First-principles data

crystal; method; remark; base-10 logarithm of the per-site reverse rate constant in s⁻¹ at 300 °C and unit coverages
the reaction Mo((CH3)3CNH)((CH3)3CN)(NH)* + H* → Mo((CH3)3CN)(NH)* + (CH3)3CNH2* on Mo/N-terminated β-Mo2N(001); harmonic transition-state theory on rev-vdW-DF2; "this method missed its lab check on barriers; the program warned about an electronic state"; 0.0